Calculated properties

## WSCl4 (P-1)
HSE06 results
calculated E_gap: 2.8 eV

## Cs2TlAs5S9 (P1)
r2SCAN results
ΔHf: -0.5 eV/atom